Computed values

compound	space group	system	functional	result
Ag2CdSnSe2S2	Pc	carriers: holes	DFT-HSE06	hole mass in HSE06, in the lightest direction 0.68 mₑ; hole mass in HSE06, in the heaviest direction 1.54 mₑ; assured density-of-states mass of the holes in HSE06 0.94 mₑ; complexity factor of the holes in HSE06 0.9; assured complexity factor of the holes in HSE06 0.9; least vertical distance from the holes' band to the next, near its edge, in HSE06 0.06 eV
Mg2Al2Se5	P-3m1	carriers: holes	DFT-HSE06	hole mass in HSE06, in the lightest direction 0.60 mₑ; assured density-of-states mass of the holes in HSE06 1.18 mₑ; complexity factor of the holes in HSE06 1.5; assured complexity factor of the holes in HSE06 1.5; least vertical distance from the holes' band to the next, near its edge, in HSE06 0.21 eV
Ag2MgSiTe4	I-4	carriers: holes	DFT-HSE06	hole mass in HSE06, in the lightest direction 0.48 mₑ; hole mass in HSE06, in the heaviest direction 0.71 mₑ; assured density-of-states mass of the holes in HSE06 0.61 mₑ; complexity factor of the holes in HSE06 1.0; assured complexity factor of the holes in HSE06 1.0; least vertical distance from the holes' band to the next, near its edge, in HSE06 0.04 eV
Ge5Te6	P-31c	carriers: holes	DFT-HSE06	hole mass in HSE06, in the lightest direction 0.33 mₑ; hole mass in HSE06, in the heaviest direction 0.82 mₑ; assured density-of-states mass of the holes in HSE06 0.93 mₑ; complexity factor of the holes in HSE06 2.2; assured complexity factor of the holes in HSE06 2.2; least vertical distance from the holes' band to the next, near its edge, in HSE06 0.00 eV